Formula & System & Functional & Remark & Result \\
\hline
interstitial oxygen just below the copper (111) surface & the most weakly bound atom of an adsorbed layer of 5.9 O atoms/nm² (3 per cell), with the others left on the surface, most stable site 2.15 to 4.3 Å deep & rev-vdW-DF2 & metastable, as a structure with another adatom moved lies lower & O height above the topmost atoms of the clean surface -3.01 Å; r(O–nearest Cu) 1.94 Å; distance from O to its nearest O neighbor in the adlayer 4.50 Å; Bader effective charge of O -1.08 e \\
a-Ga-Zn-O (cation ratio Ga:Zn = 1:2) & O atom (bonded to 2 Ga and 1 Zn; 2.71 Å from the defect) at interstitial H (charge -1; as a hydroxyl; nearest metals Ga at 2.4 Å, Zn at 2.5 Å, Zn at 2.5 Å, Zn at 2.6 Å and Zn at 3.0 Å) & LAK on r2SCAN geometries & such values missed their lab check; a learned potential made the glass; it may ionize in a larger cell; metals trap two of the electrons, and in HSE06 such forms are almost never as stable as charge +1 & ¹⁷O NMR quadrupolar coupling parameter C_Q 4.77 MHz \\
diffusion of H toward the bulk at the Al/Sc-terminated Al3Sc(111) surface & 1.1 H atoms/nm², from its most stable site on the surface to that up to 2.15 Å deep & BEEF-vdW on rescaled rev-vdW-DF2 geometries & not checked against measurements & overall electronic energy barrier (w/o ZPVE) 0.73 eV \\
Si3N4(0001) (β phase, NH2: 6.0 nm⁻², NH: 6.0 nm⁻²) & N atom (in C7H14HfN3; bonded to 2 H, N and Hf; donating an H bond to N) of the adsorbed product of the step N-Hf(C5H5)(NMe2)2* + N2H4 → N-Hf(C5H5)(NMe2)(NHNH2)* + HNMe2 (earlier: HfCp(NMe2)3 binds at N-H and loses NMe2 as HNMe2), coverage 0.67 per nm² & r2SCAN ΔSCF on r2SCAN+rVV10 geometries & not checked against measurements; the product may have lower forms & N 1s core-level shift with respect to N bound to 2 H and another N in gaseous N2H4 -1.31 eV; initial-state N 1s CLS vs. N with 2 H and one N as nearest neighbors in N2H4 vapor 0.83 eV; N 1s final-state shift vs. N with 2 H and one N as nearest neighbors in N2H4 vapor -2.14 eV \\